| crystal | symmetry | case | functional | energy relative to the unstrained cell [meV/atom] | mean in-plane stress, positive in tension [GPa] |
|---|---|---|---|---|---|
| SnCu3CdSiO8 | #160 | biaxially strained by -1% in the (0001) plane | PET-OMat-S (machine-learned potential) | 1.287 | -1.760 |